Computed values

| Crystal | System | Theory | Remark | Energy of the transition state relative to the neutral passivated site alone [eV] | Energy of the final state relative to the neutral passivated site alone [eV] |
|---|---|---|---|---|---|
| As dangling bond with one As, one Ga and one In back-bond near the Al2O3/As-terminated In0.5Ga0.5As(001) interface | 1.4 Å into the In0.5Ga0.5As from interface 2, the lower As-terminated (001) face of In0.5Ga0.5As against Al2O3, total charge 0, reaction: As-H → H in one of that atom's back bonds | HSE06 hybrid DFT | one path at one site in one model; the bonds that change differ from those named; not checked against measurements | 1.00 | -0.49 |